{"compound": "bare W(110)", "system": "reaction [C5H7O2]* + Mo(NtBu)2(NMe2)2 → NMe2* + [C5H7O2]Mo(NtBu)2(NMe2)* (Mo(NtBu)2(NMe2)2 = bis(tert-butylimido)bis(dimethylamido)molybdenum) at a full inhibitor layer of acetylacetone (enol) (bound by Hacac → C5H7O2* + ½ H2; 2.7 per nm²), 1.48 nm² cell", "method": "r2SCAN+rVV10", "remark": "not checked against measurements; a higher saddle may lie on the way", "energy of the transition state with respect to the separated reactants [eV]": 3.06, "ΔE‡ (from the adsorbed state) [eV]": 3.96}
{"compound": "β-Si3N4(0001) with 6.0 OH and 6.0 NH per nm²", "system": "reaction N-H* + HfCl4 → N-HfCl3* + HCl, 1.50 nm² cell", "method": "rev-vdW-DF2//r2SCAN+rVV10", "remark": "r2SCAN+rVV10 missed its lab check on barriers; a higher saddle may lie on the way; a lower path may exist; other bonds change too; the slab has a lower form", "energy of the transition state with respect to the separated reactants [eV]": 1.31}
{"compound": "bare Ru(0001)", "system": "reaction Ru(EtCp)(NC4H4) → Ru(EtCp)* + NC4H4* (Ru(EtCp)(NC4H4) = (ethylcyclopentadienyl)(pyrrolyl)ruthenium) at a full inhibitor layer of (dimethylamino)trimethylsilane (bound by SiMe3(NMe2) → SiC5H14N* + ½ H2; 1.9 per nm²), 1.57 nm² cell", "method": "optB88-vdW//r2SCAN+rVV10", "remark": "not checked against measurements; the inhibitors move aside, over an unknown barrier; the top may be a constrained point on the way into the layer", "energy of the transition state with respect to the separated reactants [eV]": -0.52, "shift of the transition-state energy by the inhibitor, inhibited less uninhibited surface, each at its best site [eV]": 2.62}
{"compound": "OH-terminated amorphous Al2O3 (7.2 OH nm⁻²)", "system": "reaction PhPO3H2 → C6H6O3P* + H* (by O-H scission; PhPO3H2 = phenylphosphonic acid), 1.11 nm² cell", "method": "ωB97M-V//r2SCAN+rVV10", "remark": "r2SCAN+rVV10 missed its lab check on barriers; a lower path may exist; one patch of a glass that a learned potential made; other bonds change too; the slab has a lower form", "energy of the transition state with respect to the separated reactants [eV]": -1.66}
{"compound": "methylated amorphous SiO2 with 2.8 Si-CH3/nm² and 1.4 OH/nm² (model of SiOCH)", "system": "reaction [C10H22Si]H* + RuO4 → [C10H22Si]ORuO2(OH)* at a full inhibitor layer of (dimethylamino)dimethyl(octyl)silane (bound by SiMe2(nOct)(NMe2) + H* → SiC10H23* + C2H7N; 0.7 per nm²), 1.45 nm² cell", "method": "HSE06-D3(BJ)//r2SCAN+rVV10", "remark": "not checked against measurements; its electronic state is in doubt; one patch of a glass that a learned potential made; the slab may have a lower form", "energy of the transition state with respect to the separated reactants [eV]": 0.45, "ΔE‡ (from the adsorbed state) [eV]": 0.91}
{"compound": "clean (110) surface of molybdenum", "system": "reaction Hf(NMe2)4 → C8H23HfN4* + H* (by C-H scission; Hf(NMe2)4 = tetrakis(dimethylamido)hafnium) at a full inhibitor layer of bis(dimethylamino)dimethylsilane (bound by SiMe2(NMe2)2 → SiC6H17N2* + ½ H2; 2.0 per nm²), 1.54 nm² cell", "method": "optB88-vdW//r2SCAN+rVV10", "remark": "not checked against measurements; an unconfirmed saddle; the inhibitors move aside, over an unknown barrier", "energy of the transition state with respect to the separated reactants [eV]": 0.83, "ΔE‡ (from the adsorbed state) [eV]": 1.69, "shift of the transition-state energy by the inhibitor, inhibited less uninhibited surface, each at its best site [eV]": 3.61}